Computed values

Crystal	Symmetry	Case	Theory	Remark	Result
ScAl3Te6	R3	-	DFT-PBEsol	-	E_f -0.53 eV atom⁻¹
Rh2AgCu3	P4/mmm	-	DFT-PBEsol	-	net spin moment 0.14 μB/atom
orthorhombic As1 Te3 Y4	Cmmm	neutral N at an interstitial site, 32-atom host supercell, chemical potentials taken from the elemental phases	r2SCAN-L	doubtful: it includes the strain energy of another functional's geometry	formation energy E_f -1.44 eV
tetragonal Cl6 Ir1 K2 Na1	I4/m	I dopant on a Cl site (2-fold site), substitution level 1/18	DFT-PBEsol	-	substitutional energy 0.81 eV